Computed values

- ScTaO<sub>4</sub> (scandium orthotantalate) in P-4m2, on the lattice of LuTaO4: PBEsol ⟨d<sub>NN</sub>⟩ 2.025 Å, average of the 4 shortest interatomic distances from the Sc site 2.065 Å
- Pb<sub>2</sub>HfZrO<sub>6</sub> in Fm-3m, on the lattice of Pb2HfTiO6: PBEsol ⟨d<sub>NN</sub>⟩ 2.167 Å, average of the 6 shortest interatomic distances from the Zr site 2.014 Å
- HfZrSe<sub>4</sub>, freestanding sheet, +2.4% biaxial strain in its plane: PBEsol ⟨d<sub>NN</sub>⟩ 2.682 Å, distance between the outermost atomic planes 3.078 Å, shortest Se–neighbor distance in the first coordination shell 2.675 Å, distance from selenium to the furthest atom in its first coordination sphere 2.697 Å
- Mg<sub>2</sub>Zn<sub>3</sub>O<sub>5</sub> in Cm, -1.5% biaxial strain in the (001) plane, other dimensions held: r2SCAN ⟨d<sub>NN</sub>⟩ 1.946 Å, shortest Mg–neighbor distance in the first coordination shell 1.936 Å, distance from magnesium to the furthest atom in its first coordination sphere 1.947 Å
- HfRe<sub>2</sub> in P6<sub>3</sub>/mmc, +1.5% biaxial strain in the (0001) plane, other dimensions held: PBEsol ⟨d<sub>NN</sub>⟩ 2.742 Å, shortest Re–neighbor distance in the first coordination shell 2.565 Å, distance from rhenium to the furthest atom in its first coordination sphere 2.737 Å
- ZrW<sub>2</sub>TiSi<sub>4</sub> in Pm, +1.5% biaxial strain in the (001) plane, other dimensions held: PBE ⟨d<sub>NN</sub>⟩ 2.565 Å, shortest W–neighbor distance in the first coordination shell 2.603 Å, distance from tungsten to the furthest atom in its first coordination sphere 2.722 Å
- ReTe<sub>2</sub> (rhenium ditelluride) in Pa-3, +1.6% biaxial strain in the (110) plane, other dimensions held: PBE ⟨d<sub>NN</sub>⟩ 2.730 Å, shortest Te–neighbor distance in the first coordination shell 2.721 Å, distance from tellurium to the furthest atom in its first coordination sphere 3.054 Å
- V2SbTe2 in P63/mmc, on the lattice of Ni2SbTe2: rev-vdW-DF2 ⟨d<sub>NN</sub>⟩ 2.635 Å, average of the 7 shortest interatomic distances from the V site 2.638 Å
- Li<sub>8</sub>TiGeO<sub>8</sub> in Amm2, on the lattice of Li8SiGeO8: PBE ⟨d<sub>NN</sub>⟩ 1.853 Å, average of the 4 shortest interatomic distances from the Ti site 1.826 Å
- Ta<sub>3</sub>VO<sub>10</sub> in Amm2, +4.5% shear strain between [001] and [100]: PBEsol ⟨d<sub>NN</sub>⟩ 1.820 Å, distance from oxygen to the furthest atom in its first coordination sphere 2.001 Å
- Zr6CoAl2 in P-62m, +4.5% uniaxial strain along [11-20], other dimensions held: PBEsol ⟨d<sub>NN</sub>⟩ 2.780 Å, shortest Zr–neighbor distance in the first coordination shell 2.577 Å, distance from zirconium to the furthest atom in its first coordination sphere 3.331 Å
- Pb<sub>2</sub>ZrSnO<sub>6</sub> in I4mm, +1% biaxial strain in the (001) plane, other dimensions held: PBE ⟨d<sub>NN</sub>⟩ 2.173 Å, shortest Pb–neighbor distance in the first coordination shell 2.607 Å, distance from lead to the furthest atom in its first coordination sphere 2.607 Å
- Bi2S3, sheet, -1% biaxial strain in its plane: r2SCAN ⟨d<sub>NN</sub>⟩ 2.773 Å, distance between the outermost atomic planes 6.681 Å, shortest S–neighbor distance in the first coordination shell 2.721 Å, distance from sulfur to the furthest atom in its first coordination sphere 2.979 Å
- GeSi<sub>2</sub>N<sub>4</sub> in Pm, +3% biaxial strain in the (001) plane, other dimensions held: PBEsol ⟨d<sub>NN</sub>⟩ 1.784 Å, shortest Ge–neighbor distance in the first coordination shell 1.833 Å, distance from germanium to the furthest atom in its first coordination sphere 1.870 Å
- Te<sub>3</sub>MoO<sub>12</sub> in P4mm, on the lattice of W3MoO12: r2SCAN ⟨d<sub>NN</sub>⟩ 1.863 Å, average of the 5 shortest interatomic distances from the Te site 1.887 Å
- CaCu<sub>2</sub>O<sub>2</sub> in I4<sub>1</sub>/amd, on the lattice of SrCu2O2: PBE ⟨d<sub>NN</sub>⟩ 1.996 Å, average of the 6 shortest interatomic distances from the Ca site 2.655 Å
- ZnHgSeTe in R3m, on the lattice of CdHgSeTe: PBE ⟨d<sub>NN</sub>⟩ 2.741 Å, average of the 4 shortest interatomic distances from the Zn site 2.733 Å
- SiGe in Pmma, +1.8% shear strain between [010] and [100]: PBE ⟨d<sub>NN</sub>⟩ 2.406 Å, shortest Ge–neighbor distance in the first coordination shell 2.426 Å, distance from germanium to the furthest atom in its first coordination sphere 2.467 Å
- CuZn in Pm-3m, on the lattice of AuZn: PBE ⟨d<sub>NN</sub>⟩ 2.761 Å, average of the 8 shortest interatomic distances from the Cu site 2.761 Å
- In<sub>3</sub>Al<sub>4</sub>P<sub>3</sub>As<sub>4</sub> in R3m, +1.6% biaxial strain in the (0001) plane, other dimensions held: PBEsol ⟨d<sub>NN</sub>⟩ 2.500 Å, shortest In–neighbor distance in the first coordination shell 2.546 Å, distance from indium to the furthest atom in its first coordination sphere 2.589 Å
- AlCr₂NbSe₆ in #146, +1.5% biaxial (0001) strain at constant perpendicular cell length: PBEsol ⟨d<sub>NN</sub>⟩ 2.515 Å, shortest Se–neighbor distance in the first coordination shell 2.497 Å, distance from selenium to the furthest atom in its first coordination sphere 2.653 Å
- WZrS<sub>2</sub>Te<sub>2</sub> in Pm, +2.4% uniaxial strain along [010], other dimensions held: PBE+D3(BJ) ⟨d<sub>NN</sub>⟩ 2.589 Å, shortest Zr–neighbor distance in the first coordination shell 2.481 Å, distance from zirconium to the furthest atom in its first coordination sphere 2.533 Å
- SnGeSSe<sub>3</sub> in P3m1, +2% uniaxial strain along [1-100], other dimensions held: r²SCAN+D3(BJ) ⟨d<sub>NN</sub>⟩ 2.595 Å, shortest Sn–neighbor distance in the first coordination shell 2.580 Å, distance from tin to the furthest atom in its first coordination sphere 2.688 Å
- MoVP<sub>2</sub> in Imm2, on the lattice of NbVP2: PBE ⟨d<sub>NN</sub>⟩ 2.468 Å, average of the 6 shortest interatomic distances from the Mo site 2.500 Å
- LiErSe<sub>2</sub> in R-3m, +2.4% biaxial strain in the (0001) plane, other dimensions held: PBE ⟨d<sub>NN</sub>⟩ 2.892 Å, shortest Er–neighbor distance in the first coordination shell 2.888 Å, distance from erbium to the furthest atom in its first coordination sphere 2.888 Å
- MnVNP in Cc, +1.6% biaxial strain in the (001) plane, other dimensions held: PBEsol ⟨d<sub>NN</sub>⟩ 2.001 Å, shortest V–neighbor distance in the first coordination shell 1.970 Å, distance from vanadium to the furthest atom in its first coordination sphere 2.096 Å
- AuAlSe<sub>2</sub>, freestanding sheet, +3% biaxial strain in its plane: PBE ⟨d<sub>NN</sub>⟩ 2.459 Å, distance between the outermost atomic planes 3.142 Å, shortest Au–neighbor distance in the first coordination shell 2.562 Å, distance from gold to the furthest atom in its first coordination sphere 2.703 Å
- HfZrTaS6, sheet, +0.75% biaxial strain in its plane: PBE ⟨d<sub>NN</sub>⟩ 2.514 Å, distance between the outermost atomic planes 2.977 Å, shortest S–neighbor distance in the first coordination shell 2.471 Å, distance from sulfur to the furthest atom in its first coordination sphere 2.593 Å
- KLiTa<sub>2</sub>O<sub>6</sub> in C2, +2% biaxial strain in the (010) plane, other dimensions held: PBEsol ⟨d<sub>NN</sub>⟩ 2.051 Å, shortest K–neighbor distance in the first coordination shell 2.627 Å, distance from potassium to the furthest atom in its first coordination sphere 3.276 Å
- Sn<sub>3</sub>Ge<sub>5</sub> in P-43m, on the lattice of Sn3Si5: PBEsol ⟨d<sub>NN</sub>⟩ 2.483 Å, average of the 4 shortest interatomic distances from the Ge site 2.513 Å
- Ga<sub>4</sub>PAs<sub>3</sub> in R3m, -4.5% uniaxial strain along [0001], other dimensions held: PBE ⟨d<sub>NN</sub>⟩ 2.396 Å, shortest As–neighbor distance in the first coordination shell 2.417 Å, distance from arsenic to the furthest atom in its first coordination sphere 2.445 Å
- Ge<sub>3</sub>Si<sub>3</sub>N<sub>8</sub> in Pm, +1.5% biaxial strain in the (001) plane, other dimensions held: r2SCAN ⟨d<sub>NN</sub>⟩ 1.781 Å, shortest Si–neighbor distance in the first coordination shell 1.739 Å, distance from silicon to the furthest atom in its first coordination sphere 1.802 Å